Computed values

Formula & Space group & System & Theory & Resistivity due to phonon scattering at 77 K, calculated with Ziman's formula [μΩ·cm] \\
\hline
Sc$_{5}$Bi$_{4}$Se & I4/mmm & - & the Boltzmann equation for a metal (r2SCAN, scaled by Ziman's formula, with PBEsol's spin-orbit correction) & 15.96 \\
VW$_{3}$ & Fm$\bar{3}$m & - & the Boltzmann equation for a metal (r2SCAN, scaled by Ziman's formula, with PBEsol's spin-orbit correction) & 0.56 \\
HfAg & P4/nmm & - & the Boltzmann equation for a metal (r2SCAN, scaled by Ziman's formula, with PBEsol's spin-orbit correction) & 3.38 \\
Hf$_{2}$ZnN & Cmcm & - & the Boltzmann equation for a metal (r2SCAN, scaled by Ziman's formula, with PBEsol's spin-orbit correction) & 11.30 \\
HfZr$_{3}$N$_{4}$ & Pm$\bar{3}$m & spin-orbit: if heavy & the Boltzmann equation for a metal (r2SCAN, scaled by Ziman's formula, with PBEsol's spin-orbit correction) & 1.58 \\
Y$_{2}$IrGe & P2$_{1}$/m & - & the Boltzmann equation for a metal (r2SCAN, scaled by Ziman's formula, with PBEsol's spin-orbit correction) & 18.24 \\
ScIr$_{3}$B & Pm$\bar{3}$m & - & the Boltzmann equation for a metal (r2SCAN, scaled by Ziman's formula, with PBEsol's spin-orbit correction) & 6.16 \\
Sc2TaC2 & P-3m1 & spin-orbit: if heavy & the Boltzmann equation for a metal (r2SCAN, scaled by Ziman's formula, with PBEsol's spin-orbit correction) & 1.67 \\
La$_{3}$BiO & Pm$\bar{3}$m & - & the Boltzmann equation for a metal (r2SCAN, scaled by Ziman's formula, with PBEsol's spin-orbit correction) & 13.90 \\
Sc$_{4}$Bi$_{3}$Se & P4/mmm & spin-orbit: if heavy & the Boltzmann equation for a metal (r2SCAN, scaled by Ziman's formula, with PBEsol's spin-orbit correction) & 14.19 \\